Simulation summary

compound & space group & system & theory & remark & result \\
\hline
Hf4InGaN2 & P-6m2 & S substituting for N, 1 in 8 & r²SCAN+rVV10 & doubtful & substitution energy 2.1 eV \\
Se$_2$TeZn$_3$ & Imm2 & iodine dopant on a selenium site (I$_{Se}$), 1 out of 10 & PET-OMAD-S (machine-learned potential) & - & substitution energy 0.9 eV \\
AgBS2 & P21 & (001) surface, 14.2 Å film & DFT (PBEsol) & - & valence band maximum below the vacuum level 5.5 eV \\
Ag$_8$Cu & P-1 & - & r2SCAN meta-GGA & - & N(E) within ~0.2 eV of E$_F$ 0.244 states/eV per atom \\
ordered PuSb$_{0.75}$P$_{0.25}$ & Pm-3m & - & PET-OMat-S (machine-learned potential) & - & shear modulus (VRH average) 33.17 GPa; VRH-averaged elastic modulus E 82.83 GPa; highest phonon frequency at q = 0 for the cell used in the calculation 156.4 cm⁻¹; energy relative to the composition-weighted average of PuSb and PuP in their Fm-3m forms 98.77 meV/atom; ν$_H$ 0.248; polycrystalline longitudinal sound velocity 3.164 km/s \\
4Hb-TaSe2 & P63/mmc & Ge substituting for Se (site 1 of 2), 1 in 24 & r²SCAN+rVV10 & - & substitution energy 2.3 eV \\
Cu10Sn3 & P63/m & Au substituting for Cu (site 2 of 4), 1 in 20 & r2SCAN meta-GGA & - & substitution energy 0.0 eV \\
K2MgCoH6 & P-3m1 & - & r2SCAN meta-GGA & - & formation energy -0.3 eV atom⁻¹ \\